DFT results

Compound & Space group & System & Method & Remark & Result \\
\hline
trigonal ordered Zr$_{0.5}$Ti$_{0.5}$SeS & #156 & - & DFT (LDA) & - & electronic density of states near the Fermi level (within about 0.4 eV) 0.246 states/eV per atom \\
TiCrB & P-62m & Cl substituting for B (next to 6 Cr and 3 Ti), 11.1% Cl & r²SCAN+rVV10 & - & electronic density of states near the Fermi level (within about 0.4 eV) 0.444 states/eV per atom; near-E$_F$ spin polarization -15.69 %; total spin magnetic moment of the cell 11.95 Bohr magnetons; maximum site-projected spin moment 1.722 Bohr magnetons \\
Ta3AlC2 & P63/mmc & neutral Ta vacancy (3-fold site), 48-atom cell & rev-vdW-DF2 & - & electronic density of states near the Fermi level (within about 0.4 eV) 0.256 states/eV per atom \\
trigonal NbW$_2$MoS$_8$ & #156 & In substitutional on W (In$_{\mathrm{W}}$) (site 1 of 2), 1 in 6 & GFN1-xTB (tight binding) & doubtful: it relaxed to a cell whose proportions differ from the given one's by over 8% & electronic density of states near the Fermi level (within about 0.4 eV) 0.375 states/eV per atom \\
monoclinic Si$_3$CGe$_2$ & #8 & As substitutional on Ge (As$_{\mathrm{Ge}}$) (site 4 of 4), 25% As & rev-vdW-DF2 & - & electronic density of states near the Fermi level (within about 0.4 eV) 0.187 states/eV per atom \\
SiSn & P1 & P substituting for Si (site 4 of 4), 1 in 16 & DFT-r2SCAN & doubtful & electronic density of states near the Fermi level (within about 0.4 eV) 0.138 states/eV per atom \\
Hf3Ru3BiAs2 & P3 & - & DFT-PBE & - & electronic density of states near the Fermi level (within about 0.4 eV) 0.504 states/eV per atom \\
tetragonal In$_2$SbBi & #99 & - & vdW-DF-C09 & - & electronic density of states near the Fermi level (within about 0.4 eV) 0.299 states/eV per atom \\